Computed values

Formula; Symmetry; System; Functional; Result
2H-SiC; P63mc; vanadium substitutional on Si, sublattice concentration 1/18; r²SCAN; "cell parameter a 3.088 Å; c lattice constant 5.054 Å; average nearest-neighbor distance at the 4-coordinate dopant site 1.971 Å; lattice volume change on a per-atom basis 1.013 %"
NaLaTi2O6; Pmn21; -; r²SCAN; "cell parameter a 7.715 Å; lattice parameter b 5.483 Å; c lattice constant 5.454 Å"
CoPdNi; C2/m; -; r²SCAN; "cell parameter a 11.07 Å; lattice parameter b 2.605 Å; c lattice constant 5.238 Å; volumetric mass density 10.15 g cm⁻³; average distance from each atom to its closest neighbor 2.447 Å; β (conventional cell) 104.0 deg"
L12 TiRh3; -; As substitutional on Ti (AsTi), sublattice concentration 1/8; r²SCAN; "cell parameter a 3.821 Å; average nearest-neighbor distance at the 12-coordinate dopant site 2.706 Å; lattice volume change on a per-atom basis 0.014 %"